At the PET-OMat-S (machine-learned potential) level, HfMoTi<sub>2</sub>Si<sub>4</sub> (space group Pm) shows an energy of formation of -0.64 eV per atom. At the rev-vdW-DF2 level, PbSi<sub>8</sub>C (space group R3m) shows a density of states within about 0.2 eV of the Fermi level of 0.144 states/eV per atom. At the DFT-LDA level, Ga<sub>3</sub>PAsSb (space group Imm2) shows an energy of formation of -0.24 eV per atom. According to evGW0@r2SCAN, K<sub>2</sub>ScInO<sub>4</sub> (space group P2/m) has a calculated smallest direct gap of 5.285 eV.